| Formula | Symmetry | Case | Method | Remark | ΔHf [eV/atom] |
|---|---|---|---|---|---|
| rhombohedral TlPbBr₃ (thallium lead bromide) | R3̄c, #167 | - | PET-OMAD-S (machine-learned potential) | - | -0.93 |
| trigonal V₂NbSe₄Te₂ | P3m1, #156 | FM state | r²SCAN+D3(BJ) | doubtful: it includes the strain energy of another functional's geometry | -0.68 |
| monoclinic Ti-Fe-Co compound Ti₂Fe₃Co₂ | Cm, #8 | - | r2SCAN | doubtful | -0.12 |
| tetragonal Cs₂La₂Bi₂S (cesium lanthanum bismuth sulfide) | I4/mmm, #139 | - | PBEsol | - | -1.07 |